First-principles data

Crystal & System & Method & Remark & Result \\
\hline
amorphous Ga-Zn-O with Ga:Zn = 5:1 & Ga atom (neighbours O at 1.83, 1.84 and 1.93 Å; H at 1.55 Å; nearest metal Zn at 2.97 Å; 1.55 Å from the defect) at an O vacancy holding one H (charge -1; as H on metal; the missing O was bonded to 3 Ga; nearest metals Ga at 1.6 Å, Ga at 2.1 Å, Ga at 2.2 Å, Zn at 3.2 Å and Ga at 3.6 Å) & r²SCAN ΔSCF & not checked against measurements; a learned potential made the glass; metals trap two of the electrons; without the cell's charged background, about 0.2 eV higher per unit of positive charge & Ga 2p core-level binding energy shift relative to the Ga average in the defect-free film -0.46 eV \\
Al$_{2}$O$_{3}$/Al$_{0.25}$Ga$_{0.75}$N(0001) & Ga atom (bonded to 3 N at 1.97 to 2.02 Å; 1.9 Å from the defect's centre; 3.4 Å into the Al0.25Ga0.75N from the interface at the Ga face (0001) of Al0.25Ga0.75N) at an N vacancy (charge 0; spin moment 1 μB; 4.0 Å into the Al0.25Ga0.75N from the interface at the Ga face (0001) of Al0.25Ga0.75N) in a stack & HSE06 ΔSCF & atoms' shifts narrowly missed their lab check; one small model of the interface; the glass has partly ordered; the mean of any spin-split line & shift in the gallium 2p core-electron binding energy from its mean inside the pristine Al$_{0.25}$Ga$_{0.75}$N -0.27 eV \\
amorphous In-Ga-Zn oxide (In:Ga:Zn = 2:3:1) & Ga atom (neighbours O at 1.84, 1.89 and 1.90 Å; H at 1.62 Å; nearest metal Ga at 3.01 Å; 1.62 Å from the defect) at an O vacancy holding two H (charge +2; as one H on metal and a hydroxyl; the missing O was bonded to 1 In, 2 Ga and 1 Zn; nearest metals Ga at 1.8 Å, Ga at 2.3 Å, In at 2.4 Å, Zn at 2.8 Å and Ga at 3.4 Å) & HSE06 ΔSCF on r²SCAN geometries & not checked against measurements; a learned potential made the glass; without the cell's charged background, about 0.2 eV higher per unit of positive charge & Ga 2p core-level binding energy shift relative to the Ga average in the defect-free film -0.06 eV \\
amorphous Ga-Zn-O with Ga:Zn = 2:1 & Ga atom (neighbours O at 1.90, 1.95, 1.95 and 2.01 Å; H at 1.59 Å; nearest metal Ga at 2.92 Å; 1.59 Å from the defect) at interstitial H (charge -1; as H on metal; nearest metals Ga at 1.6 Å, Zn at 2.5 Å, Zn at 3.0 Å, Zn at 3.1 Å and Zn at 3.2 Å) & HSE06 ΔSCF on r²SCAN geometries & not checked against measurements; a learned potential made the glass; usually not the lowest form at this charge; without the cell's charged background, about 0.2 eV higher per unit of positive charge & Ga 2p core-level binding energy shift relative to the Ga average in the defect-free film -0.85 eV \\
amorphous Ga-Zn oxide (Ga:Zn = 1:2) & Ga atom (with a share of the trapped electrons; neighbours O at 1.90, 1.96 and 1.97 Å; nearest metal Zn at 2.38 Å; 2.71 Å from the defect) at an O vacancy holding one H (charge -1; as H on metal; the missing O was bonded to 1 Ga and 2 Zn; nearest metals Zn at 1.3 Å, Zn at 2.0 Å, Ga at 2.7 Å, Ga at 3.2 Å and Ga at 3.4 Å) & LAK ΔSCF on r²SCAN geometries & not checked against measurements; a learned potential made the glass; metals trap two of the electrons, and in HSE06 such forms are almost never as stable as charge +1; without the cell's charged background, about 0.2 eV higher per unit of positive charge & Ga 2p core-level binding energy shift relative to the Ga average in the defect-free film -0.55 eV \\
amorphous In-Ga-O with In:Ga = 1:5 & Ga atom (neighbours O at 1.84, 1.90 and 1.90 Å; H at 1.53 Å; nearest metal Ga at 3.00 Å; 1.53 Å from the defect) at interstitial H (charge -1; as H on metal; nearest metals Ga at 1.5 Å, Ga at 2.7 Å, Ga at 2.9 Å, In at 3.2 Å and Ga at 3.3 Å) & LAK ΔSCF on r²SCAN geometries & not checked against measurements; a learned potential made the glass; usually not the lowest form at this charge; includes a lasting rearrangement of the glass; without the cell's charged background, about 0.2 eV higher per unit of positive charge & Ga 2p core-level binding energy shift relative to the Ga average in the defect-free film 0.11 eV \\
amorphous In-Ga-O with In:Ga = 2:1 & Ga atom (with a share of the trapped electrons; neighbours O at 1.85, 1.85 and 1.88 Å; nearest metal In at 2.64 Å; 2.77 Å from the defect) at interstitial H (charge -1; as a hydroxyl; nearest metals In at 2.5 Å, In at 2.7 Å, In at 2.7 Å, In at 2.7 Å and In at 2.8 Å) & LAK ΔSCF on r²SCAN geometries & not checked against measurements; a learned potential made the glass; metals trap two of the electrons, and in HSE06 such forms are almost never as stable as charge +1; includes a lasting rearrangement of the glass; without the cell's charged background, about 0.2 eV higher per unit of positive charge & Ga 2p core-level binding energy shift relative to the Ga average in the defect-free film -0.28 eV \\
amorphous In-Ga oxide (In:Ga = 3:1) & metal atom (of those within 4 Å) whose 1s level changes most at interstitial H (charge +1) & LAK ΔSCF on r²SCAN geometries & not checked against measurements; a learned potential made the glass; without the cell's charged background, about 0.2 eV higher per unit of positive charge; some sites aren't minima in HSE06; some sites include a lasting rearrangement of the glass & Ga 2p core-level shift (CLS) averaged over 8 Ga sites and referenced to the mean Ga binding energy in the defect-free film 0.25 eV; Ga 2p binding energy minus its mean value in the defect-free film (minimum over 8 Ga sites) 0.00 eV; Ga 2p BE shift vs. the defect-free film's Ga mean (highest of 8 sites occupied by Ga) 0.71 eV; average Ga 2p binding energy shift of the 4 Ga atoms coordinated by 4 O, with respect to the Ga average in the defect-free film 0.30 eV; average Ga 2p binding energy shift of the 3 Ga atoms coordinated by 5 O, with respect to the Ga average in the defect-free film 0.20 eV \\
amorphous Al$_{2}$O$_{3}$/amorphous InGaZnO$_{4}$ heterostructure & Ga atom (bonded to 1 H at 1.70 Å and 4 O at 1.88 to 1.95 Å; bonded to the added H; 0.8 Å into the amorphous InGaZnO4 from the interface) at an O vacancy with added 2 H (charge +2; 1.7 Å into the amorphous InGaZnO4 from the interface) in a stack & PBEsol ΔSCF on HSE06 geometries & atoms' shifts narrowly missed their lab check; one small model of the interface & Ga 2p BE shift (reference: mean peak position inside the amorphous InGaZnO$_{4}$, defect absent) 0.43 eV; initial-state component of the Ga 2p binding-energy shift, referenced to the average peak position inside the pristine a-InGaZnO$_{4}$ 0.50 eV; total minus initial-state Ga 2p BE shift, both measured from the mean line inside the amorphous InGaZnO$_{4}$ with the defect absent -0.07 eV \\
Al$_{2}$O$_{3}$ on In$_{0.5}$Ga$_{0.5}$As(001) (As-term.) & Ga atom (bonded to 3 As at 2.41 to 2.45 Å; 3.5 Å from the defect's centre; 2.9 Å into the In0.5Ga0.5As from the interface) at an As dangling bond (backed by one As, one Ga and one In) with O in place of the As (charge 0; 1.5 Å into the In0.5Ga0.5As from the interface) in a stack & HSE06 ΔSCF & atoms' shifts narrowly missed their lab check; one small model of the interface; the alloy is an ordered stand-in & shift in the gallium 2p core-electron binding energy from its mean inside the pristine In$_{0.5}$Ga$_{0.5}$As 0.37 eV \\
cubic gallium arsenide & nitrogen–tin defect pair (NAs–SnGa), charge -1, atom: Ga with 1 N at 1.93 Å and 3 As at 2.45 to 2.55 Å, 1.9 Å from the defect & r²SCAN ΔSCF & such values missed their lab check, which had only other elements; one k-point can split like atoms by about 0.3 eV & ΔE$_{B}$(Ga 2p) relative to the perfect crystal -0.26 eV; initial-state Ga 2p binding-energy shift with respect to the pristine crystal -0.38 eV; core-hole screening component of the gallium 2p XPS chemical shift vs. the defect-free crystal 0.12 eV \\
amorphous In-Ga-Zn-O (In:Ga:Zn = 3:1:1) & Ga atom (neighbours O at 1.86, 1.87, 1.90 and 1.99 Å; nearest metal Zn at 3.14 Å), defect-free, quenched sample 8 & HSE06 ΔSCF on r²SCAN geometries & not checked against measurements; a learned potential made the glass & Ga 2p core-level binding energy shift relative to the Ga average in the defect-free film 0.00 eV \\
3C-gallium phosphide & osmium substitutional on gallium (OsGa), charge +1, atom: Ga with 4 P at 2.35 to 2.41 Å, 3.9 Å from the defect & r²SCAN ΔSCF & such values missed their lab check, which had only other elements; one k-point can split like atoms by about 0.3 eV & ΔE$_{B}$(Ga 2p) relative to the perfect crystal 0.21 eV; initial-state Ga 2p binding-energy shift with respect to the pristine crystal 0.28 eV; core-hole screening component of the gallium 2p XPS chemical shift vs. the defect-free crystal -0.07 eV \\
amorphous Ga-Zn-O with Ga:Zn = 1:1 & Ga atom (neighbours O at 1.80, 1.85 and 1.87 Å; H at 1.57 Å; nearest metal Zn at 3.00 Å; 1.57 Å from the defect) at an O vacancy holding two H (charge 0; as two H on metals; the missing O was bonded to 2 Ga and 1 Zn; nearest metals Ga at 1.7 Å, Ga at 2.0 Å, Zn at 2.4 Å, Zn at 3.0 Å and Zn at 3.3 Å) & LAK ΔSCF on r²SCAN geometries & not checked against measurements; a learned potential made the glass & Ga 2p core-level binding energy shift relative to the Ga average in the defect-free film -0.57 eV \\
monoclinic gallium oxide & sulfur–zinc defect pair (SO–ZnGa), charge -1, on the O site with 3 Ga at 1.84 to 1.94 Å and the Ga site with 4 O at 1.84 to 1.87 Å, atom: Ga with 5 O at 1.94 to 2.13 Å and 1 S at 2.25 Å, 2.3 Å from the defect & HSE06 ΔSCF on r²SCAN geometries & such values missed their lab check, which had only other elements & Ga 2p binding energy shift with respect to the corresponding site in the pristine bulk -0.39 eV; Ga 2p binding energy minus its site-averaged value in the defect-free lattice -0.44 eV \\
pseudomorphic Al0.25Ga0.75N on GaN(0001) & Ga atom (bonded to 1 H at 1.83 Å and 4 N at 1.97 to 2.03 Å; bonded to the added H; 6.1 Å into the GaN from the interface at the Ga face (0001) of GaN) at interstitial H (charge -1; 5.5 Å into the GaN from the interface at the Ga face (0001) of GaN) in a stack & HSE06 ΔSCF & atoms' shifts narrowly missed their lab check; one small model of the interface; the alloy is an ordered stand-in & shift in the gallium 2p core-electron binding energy from its mean inside the pristine GaN -0.70 eV \\
amorphous In-Ga-Zn-O (In:Ga:Zn = 1:4:1) & Ga atom (neighbours O at 1.85, 1.89 and 1.93 Å; H at 1.55 Å; nearest metal Zn at 3.10 Å; 1.55 Å from the defect) at an O vacancy holding two H (charge 0; as two H on metals; the missing O was bonded to 2 Ga and 1 Zn; nearest metals Ga at 1.8 Å, Ga at 2.4 Å, Zn at 2.6 Å, Ga at 3.0 Å and Ga at 3.6 Å) & LAK ΔSCF on r²SCAN geometries & not checked against measurements; a learned potential made the glass; includes a lasting rearrangement of the glass & Ga 2p core-level binding energy shift relative to the Ga average in the defect-free film 0.01 eV \\
amorphous In-Ga-Zn-O (In:Ga:Zn = 3:2:1) & Ga atom (neighbours O at 1.80, 1.81, 1.82 and 1.84 Å; nearest metal Zn at 3.01 Å; 3.75 Å from the defect) at an O vacancy (charge +2; the missing O was bonded to 1 In and 2 Ga; nearest metals In at 2.2 Å, Ga at 2.4 Å, Ga at 3.2 Å, In at 3.7 Å and Ga at 3.8 Å) & r²SCAN ΔSCF & not checked against measurements; a learned potential made the glass; without the cell's charged background, about 0.2 eV higher per unit of positive charge & Ga 2p core-level binding energy shift relative to the Ga average in the defect-free film -0.08 eV \\
amorphous In-Ga-Zn-O (In:Ga:Zn = 2:1:1) & Ga atom (neighbours O at 1.80, 1.85, 1.89 and 1.93 Å; nearest metal In at 2.92 Å; 1.67 Å from the defect) at an O vacancy (charge +2; the missing O was bonded to 1 In and 2 Ga; nearest metals Ga at 1.7 Å, Ga at 2.2 Å, In at 2.3 Å, Zn at 3.1 Å and In at 3.3 Å) & HSE06 ΔSCF on r²SCAN geometries & not checked against measurements; a learned potential made the glass; includes a lasting rearrangement of the glass; without the cell's charged background, about 0.2 eV higher per unit of positive charge & Ga 2p core-level binding energy shift relative to the Ga average in the defect-free film 0.29 eV \\
amorphous In-Ga oxide (In:Ga = 1:1) & Ga atom (with a share of the trapped electrons; neighbours O at 1.88, 1.90 and 1.95 Å; nearest metal In at 2.70 Å; 4.09 Å from the defect) at interstitial H (charge -1; as a hydroxyl; nearest metals Ga at 2.3 Å, Ga at 2.5 Å, In at 2.6 Å, Ga at 2.6 Å and In at 2.9 Å) & HSE06 ΔSCF on r²SCAN geometries & not checked against measurements; a learned potential made the glass; metals trap two of the electrons, and in HSE06 such forms are almost never as stable as charge +1; includes a lasting rearrangement of the glass; without the cell's charged background, about 0.2 eV higher per unit of positive charge & Ga 2p core-level binding energy shift relative to the Ga average in the defect-free film -0.19 eV \\
amorphous In-Ga-Zn-O (In:Ga:Zn = 1:3:6) & metal with a share of the trapped electrons at interstitial H (charge -1; with two electrons trapped on metals) & r²SCAN ΔSCF & not checked against measurements; a learned potential made the glass; without the cell's charged background, about 0.2 eV higher per unit of positive charge; some sites may ionize in a larger cell; some sites include a lasting rearrangement of the glass; most sites are probably less stable than at charge +1 & Ga 2p core-level shift (CLS) averaged over 11 Ga sites and referenced to the mean Ga binding energy in the defect-free film -0.50 eV; Ga 2p binding energy minus its mean value in the defect-free film (minimum over 11 Ga sites) -0.91 eV; Ga 2p BE shift vs. the defect-free film's Ga mean (highest of 11 sites occupied by Ga) -0.31 eV \\
amorphous In-Ga-Zn-O (In:Ga:Zn = 1:3:2) & Ga atom (neighbours O at 1.83, 1.85, 1.86 and 1.87 Å; nearest metal Ga at 2.81 Å; 2.18 Å from the defect) at an O vacancy (charge +2; the missing O was bonded to 2 Ga and 1 Zn; nearest metals Ga at 2.0 Å, Zn at 2.2 Å, Ga at 2.2 Å, Ga at 2.9 Å and Ga at 2.9 Å) & HSE06 ΔSCF on r²SCAN geometries & not checked against measurements; a learned potential made the glass; without the cell's charged background, about 0.2 eV higher per unit of positive charge & Ga 2p core-level binding energy shift relative to the Ga average in the defect-free film 0.43 eV \\
Al$_{0.25}$Ga$_{0.75}$N with Si$_{3}$N$_{4}$ films on its polar faces & Ga atom (bonded to 4 N at 1.84 to 1.97 Å; 1.8 Å from the defect's centre; 1.5 Å into the Al0.25Ga0.75N from the interface at the N face (000-1) of Al0.25Ga0.75N) at an N dangling bond (backed by three Ga) (charge -1; 1.0 Å into the Al0.25Ga0.75N from the interface at the N face (000-1) of Al0.25Ga0.75N) in a stack & r²SCAN ΔSCF on HSE06 geometries & atoms' shifts narrowly missed their lab check; one small model of the interface & shift in the gallium 2p core-electron binding energy from its mean inside the pristine Al$_{0.25}$Ga$_{0.75}$N -0.55 eV \\
GaN with SiO$_{2}$ films on its polar faces & Ga atom (bonded to 1 O at 1.89 Å and 3 N at 1.91 to 2.00 Å; bonded to the added O; 1.3 Å into the GaN from the interface at the N face (000-1) of GaN) at an N dangling bond (backed by three Ga) with O in place of the N (charge 0; 1.0 Å into the GaN from the interface at the N face (000-1) of GaN) in a stack & HSE06 ΔSCF & atoms' shifts narrowly missed their lab check; one small model of the interface & shift in the gallium 2p core-electron binding energy from its mean inside the pristine GaN 0.67 eV \\